First-principles data

According to r2SCAN+rVV10, H in place of O at the 180° domain wall on (010) in polar orthorhombic (Pca21) Hf0.5Zr0.5O2 (with the tetragonal pattern reversed and the polar layers in register, which is locally Pbca, cations ordered in planes that alternate along c, charge +1, defect at (0.25, 0.25, 0.25) of the non-polar parent's cell, 4-fold O site, one defect per 53 Å² of wall, wall moving with oxygen crossing the cation plane) (remark: not checked against measurements) has a pristine-wall migration barrier for the same area of wall of 0.743 eV.